{"compound": "Zr2AuB2 (zirconium gold boride)", "space_group": "Cmmm, no. 65", "system": "(110)-oriented surface, 12.2 Å thick layer", "method": "HSE06 hybrid DFT", "density of states within about 0.2 eV of the Fermi level [states/eV per atom]": 0.337}
{"compound": "Ba2Ir2BGe2", "space_group": "C2/m", "system": "(010) surface, 6.4 Å film", "method": "GGA-PBEsol", "density of states within about 0.2 eV of the Fermi level [states/eV per atom]": 0.430}
{"compound": "ordered In0.5Al0.5S", "space_group": "I4/mcm, no. 140", "system": "(100)-oriented surface, 7.8 Å thick layer", "method": "DFT-LDA", "density of states within about 0.2 eV of the Fermi level [states/eV per atom]": 0.091}
{"compound": "LaNiSiN", "space_group": "P4/nmm, no. 129", "method": "optB86b-vdW", "density of states within about 0.2 eV of the Fermi level [states/eV per atom]": 0.489}